RbWSbO$_{6}$ in Ima2 by r2SCAN meta-GGA -> calculated E$_{g}$ 3.4 eV